{"formula": "Ta2AsPO10", "sg": "P-4m2", "xc": "r²SCAN+D3(BJ)", "remark": "doubtful: it includes the strain energy of another functional's geometry", "mixing energy relative to TaPO5 and TaAsO5 in the P4/nmm structure [meV per atom]": 13.15}